First-principles data

[DFT-r2SCAN] MgSe4Zn3 (P-43m), Mo replacing Mg, chemically ordered alloy (remark: the spin is unsure): local moment on the Mo atom (charge 0, in its PAW sphere) = 3.10 μB, local moment on the Mo atom (charge -1, in its PAW sphere) = 3.67 μB
[DFT-r2SCAN] S3SeZn4 (P-43m), Mo replacing Zn, chemically ordered alloy (remark: the spin is unsure): local moment on the Mo atom (charge 0, in its PAW sphere) = 3.01 μB, local moment on the Mo atom (charge -1, in its PAW sphere) = 3.55 μB